C14H9ClN2 (P21, #4) / r²SCAN+rVV10 / mean Bader charge (C): 0.15 e / mean Bader charge (H): 0.08 e / mean Bader charge (N): -1.27 e / mean Bader charge (Cl): -0.24 e
ordered AgGa0.5Al1.5 (P21/m, #11) / DFT (r2SCAN) / mean Bader charge (Ag): -1.10 e / mean Bader charge (Ga): -0.70 e / mean Bader charge (Al): 0.97 e
Y6RuIr5 (Immm, #71) / DFT (r2SCAN) / mean Bader charge (Y): 1.67 e / mean Bader charge (Ru): -1.28 e / mean Bader charge (Ir): -1.74 e
NiRh2Ir3 (C2/c, #15) / DFT (r2SCAN) / mean Bader charge (Ni): 0.30 e / mean Bader charge (Rh): 0.04 e / mean Bader charge (Ir): -0.13 e
BaIrTeO6 (P312) / DFT (r2SCAN) / mean Bader charge (Ba): 1.72 e / mean Bader charge (Ir): 1.82 e / mean Bader charge (Te): 3.27 e / mean Bader charge (O): -1.13 e
LiNdTiO4 (P4/nmm) / DFT (r2SCAN) / mean Bader charge (Li): 0.90 e / mean Bader charge (Nd): 2.18 e / mean Bader charge (Ti): 2.31 e / mean Bader charge (O): -1.35 e
Zr4RuBi2 (I4/mcm, #140) / DFT (r2SCAN) / mean Bader charge (Zr): 1.21 e / mean Bader charge (Ru): -2.16 e / mean Bader charge (Bi): -1.33 e
BaIr (P63/mmc, #194) / r²SCAN+rVV10 / mean Bader charge (Ba): 0.95 e / mean Bader charge (Ir): -0.91 e
BaTi3Nb4O17 (Cmcm) / DFT (r2SCAN) / mean Bader charge (Ba): 1.70 e / mean Bader charge (Ti): 2.36 e / mean Bader charge (Nb): 2.90 e / mean Bader charge (O): -1.20 e
LiGdPt4 (F-43m, #216) / DFT (r2SCAN) / mean Bader charge (Li): 0.89 e / mean Bader charge (Gd): 1.74 e / mean Bader charge (Pt): -0.66 e
AuScSe2 (R-3m, #166) / r²SCAN+rVV10 / mean Bader charge (Au): 0.08 e / mean Bader charge (Sc): 1.80 e / mean Bader charge (Se): -0.94 e
Ho4N2S3 (C2/m, #12) / DFT (r2SCAN) / mean Bader charge (Ho): 1.95 e / mean Bader charge (N): -1.79 e / mean Bader charge (S): -1.40 e